Calculated properties

DFT (r2SCAN) predicts that a-Fe$_{69}$P$_{16}$W$_{8}$Cr$_{7}$ (remark: a learned potential made the glass) has a gravimetric density of 8.377 g/cc, a mean number of nearest neighbours of 12.4, a mean bond distance of 2.595 angstrom and a per-atom formation energy of 0.0194 eV/atom.
r2SCAN with HSE06's shift predicts that melt-quenched amorphous Ge$_{50}$Si$_{20}$Se$_{30}$ (remark: a learned potential made the glass) has a n at 1550 nm of 3.775.
r2SCAN with HSE06's shift predicts that melt-quenched amorphous 78.8HfO$_{2}$–21.2Ga$_{2}$O$_{3}$ (mol%) (remark: a learned potential made the glass) has a computed E$_{Tauc}$ of 5.24 eV and a n at 633 nm of 2.023.
r2SCAN+rVV10 gives melt-quenched amorphous 17.3Ga$_{2}$O$_{3}$–34.7SnO$_{2}$–16Al$_{2}$O$_{3}$–32ZnO (mol%) (remark: a learned potential made the glass) a gravimetric density of 5.378 g/cc, a Young's modulus of 124 GPa, a mean cationic coordination number ⟨CN⟩ of 4.87, a mean bond distance of 1.952 angstrom and a per-atom formation energy of -2.14 eV/atom.